First-principles data

hexagonal ZrSiC2 (space group P63mc) by PET-MAD-S 1.6 (machine-learned potential) (remark: without LO-TO splitting) → top zone-centre optical mode 865 1/cm
monoclinic YGaO3 (space group C2/m) by GGA-PBEsol → average of the 6 shortest interatomic distances from the Y site 2.257 Å
Mg3GdNi8 (space group R3m) by PBE+U → ΔE_f -0.28 eV/atom
trigonal TiSn3S4Se4 (space group P3m1), +1.5% biaxial strain in the (0001) plane by PBE+D3(BJ) → volume per atom 23.6 Å^3/atom
L12 TiPd3, on the lattice of TiZn3 by MACE-MPA-0 (machine-learned potential) → polycrystalline longitudinal sound velocity 5.617 km/s, transverse acoustic velocity v_T in polycrystalline form 3.077 km/s, Θ_D (elastic) 412.6 K
monoclinic Si5C3Ge2 (space group Cm), +2.4% uniaxial strain along [001] by GGA-PBEsol → unit cell dimension a 12.13 Å, cell length b 3.108 Å, c-axis length 8.856 Å, density ρ 3.839 g/cm3, mean NN distance 2.012 Å, minimum first-shell distance around C 1.860 Å
rhombohedral PdMg (space group R-3m) by PET-MAD-S 1.6 (machine-learned potential) → incompressibility 86 GPa
Na2AgMnF6 (space group Fm-3m) by GGA-PBEsol → magnetization M 0.40 μB/atom